amorphous In-Ga-O with In:Ga = 1:5, O atom (bonded to 1 In and 2 Ga; 2.99 Å from the defect) at an O vacancy holding one H (charge +1; as H on metal; the missing O was bonded to 1 In and 2 Ga; nearest metals Ga at 1.8 Å, In at 2.3 Å, Ga at 3.0 Å, Ga at 3.6 Å and Ga at 3.7 Å); r2SCAN (remark: such values missed their lab check; a learned potential made the glass; includes a lasting rearrangement of the glass); ¹⁷O NMR quadrupolar coupling parameter C_Q: 5.04 MHz; quadrupolar asymmetry: 0.28
WO(C2H4)Cl3(a) → WOCl3(a) + C2H4(a) on the tungsten (110) surface; harmonic transition-state theory on optB88-vdW//rev-vdW-DF2 (remark: the same calculation in rev-vdW-DF2 missed its lab check on barriers; only an estimate, as no saddle converged); log10 of the forward rate constant in s⁻¹ at 300 °C: 5.5; log10 of the forward rate constant in s⁻¹ at 400 °C: 6.7; base-10 logarithm of the per-site reverse rate constant in s⁻¹ at 300 °C and unit coverages: -2.1
solution-phase oxidation by ClO⁻ of the Si–Ge linkage in SiH(OH)2–GeH3 (a cluster mimicking SiGe, with water as solvent), 3 more waters included explicitly, 1 mol dm⁻³ etchant, oxidation proceeds stepwise; ωB97M-V/SMD//B3LYP-D4 (remark: this method missed its lab check; only the oxidant's O transfer was searched, and its Cl transfer may be much faster; ωB97M-V's barriers for Ge and SiGe are far above those from measured etch rates); Gibbs free energy of activation ΔG‡ at 25 °C for the greatest climb from the reactants or any previously reached minimum: 34.7 kJ mol⁻¹; log10 of the Eyring rate constant per bond (s⁻¹) at 25 °C and 1 M etchant: 6.7; log10 k_Eyring (second order, per bond, k in L mol⁻¹ s⁻¹, dilute limit, 25 °C): 6.7
Nb3Al (Pm-3n, no. 223); r2SCAN (remark: not checked against measurements); bulk ballistic conductance per unit area along [001] at 300 K: 0.964 ×10¹⁵ S/m²